{"compound": "rhombohedral CdSc2SnO6", "space_group": "R3, no. 146", "system": "in the MgSc2SnO6 lattice", "method": "MS-B86bl", "CBM effective mass [mₑ]": 0.42}
{"compound": "rhombohedral CdPb4S4Se", "space_group": "R3m, no. 160", "system": "+0.75% uniaxial strain parallel to [11-20]", "method": "r²SCAN", "remark": "doubtful", "CBM effective mass [mₑ]": 0.19}